First-principles data

## H at an O vacancy site in amorphous Ga Zn oxide with Ga and Zn in the atomic ratio 2:1, defect charge 0, H bridging Ga and Zn at 1.67 and 1.86 Å respectively, H to nearest O 2.43 Å
DFT (r2SCAN) results
remark: a learned potential made the glass
Bader charge of H: -0.45 e

## H interstitial in 3:1:2 (In:Si:Zn) amorphous In-Si-Zn oxide, defect charge 0, H bridging Zn and In at 1.76 and 2.43 Å respectively, H to nearest O 1.99 Å
DFT (r2SCAN) results
remark: a learned potential made the glass
Bader charge of H: -0.12 e

## Fe (Im-3m), cleavage through a sheet of interstitial H in the (110) plane, 4.55 H per nm² or 1 per 4 primitive cells of the plane, neutral cell, cut between atomic planes 1.97 Å apart, with H on the relaxed surface after cleaving
DFT (PBEsol) results
Bader charge on H: -0.34 e
minimum H-Fe distance: 1.763 Å
height of hydrogen relative to the outermost substrate atom: 0.94 Å
atomic magnetic moment of hydrogen: 0.02 Bohr magnetons

## extra H atom placed interstitially in amorphous In-Ga-Sn-Zn oxide with In:Ga:Sn:Zn = 2:1:1:2, defect charge 0, H bridging Zn and Sn at 1.73 and 1.94 Å respectively, H to nearest O 2.15 Å
DFT (r2SCAN) results
remark: a learned potential made the glass
Bader charge of H: -0.30 e

## H interstitial in 3:1:2 (In:Hf:Zn) amorphous In-Hf-Zn oxide, net charge 0, bond lengths: H-Zn 1.76 Å, H-Hf 2.34/2.37 Å, closest H-O contact: 2.04 Å
DFT (r2SCAN) results
remark: a learned potential made the glass
Bader charge of H: -0.21 e

## H interstitial in 1:2:4 (Al:Sn:Zn) amorphous Al-Sn-Zn oxide, q = 0, H–Zn = 1.78 and 1.79 Å, nearest O at 2.22 Å from H
DFT (r2SCAN) results
remark: a learned potential made the glass
Bader charge of H: -0.18 e

## tetragonal TaTiN₂ (#141), hydrogen trapped by the tantalum vacancy, H neighboring 1 N, after a single Ti hop from its own site to one normally held by Ta
DFT (r2SCAN) results
remark: the real crystal is probably full of vacancies, unlike this ideal one
Bader charge on H: 0.46 e
Bader atomic volume of hydrogen: 2.2 Å³

## additional H atom in a-Ru₃₇Ta₃₇N₂₆, in one cell, at the highest saddle of the easiest endless path, with nearby atoms Ru 1.67, Ta 1.78, Ta 1.81 Å away
DFT (r2SCAN) results
remark: a learned potential made the glass
Bader charge on H: -0.50 e
partial atomic volume Ω_H (rough estimate): 4.5 Å³
Δr_max over all host atoms (found for Ru): 0.22 Å

## H at an O vacancy site in amorphous In Sn oxide with In and Sn in the atomic ratio 1:1, net charge 0, bond lengths: H-Sn 1.85 Å, H-In 2.01/2.42 Å, closest H-O contact: 2.55 Å
DFT (r2SCAN) results
remark: a learned potential made the glass
Bader charge of H: -0.47 e

## tetragonal WSi₂ (#139), diffusion of interstitial hydrogen, H in 2-fold Si coordination at the rate-determining saddle point for three-dimensional diffusion
DFT (r2SCAN) results
Bader charge on H: -0.74 e
Bader atomic volume of hydrogen: 4.3 Å³

## cubic CoSi (#198), hydrogen interstitial (Hᵢ), H at its preferred site, with 3 Co and 3 Si in its coordination shell
DFT (r2SCAN) results
Bader charge on H: -0.27 e
Bader atomic volume of hydrogen: 2.7 Å³